DFT results

According to GGA-PBEsol, a sheet of MoSSe (+1% biaxial strain in its plane) has a mean NN distance of 2.442 angstrom, a thickness between the outermost atoms of 3.202 angstrom, a minimum distance from Se to its nearest neighbors of 2.518 angstrom and a longest Se bond length in the first coordination shell of 2.518 angstrom. At the GGA-PBEsol level, Ba2BiTaO6 (space group C2/m) (+1% biaxial strain in the (001) plane, other dimensions held) shows a mean NN distance of 2.170 angstrom, a minimum distance from Bi to its nearest neighbors of 2.355 angstrom and a longest Bi bond length in the first coordination shell of 2.361 angstrom.